First-principles data

At the PBE level, Cu5In3O4 [#8] (at 2.5 GPa) (remark: doubtful) shows a DOS within ~0.4 eV of E_F of 0.206 states/eV per atom.

According to GFN1-xTB (tight binding), ZrW3Se8 [#25] (+1% [001] uniaxial strain, lateral dimensions fixed) has a DOS within ~0.4 eV of E_F of 0.314 states/eV per atom, a strain energy of 0.755 meV per atom and an applied uniaxial stress (σ > 0 for tension) of 1.254 GPa.

At the PBE+D3(BJ) level, Sn3V2S8Se2 [#156] (-1.5% biaxial strain parallel to (0001)) shows a DOS within ~0.4 eV of E_F of 0.394 states/eV per atom, a spin polarization near the Fermi level of 68.67 %, a maximum local spin moment of 1.179 Bohr magnetons, a strain energy of 3.591 meV per atom and an avg. in-plane stress (+ = tension) of -2.076 GPa.

At the PBEsol level, Al3Ni9C [#123] (at 6 GPa) shows a DOS within ~0.4 eV of E_F of 0.605 states/eV per atom.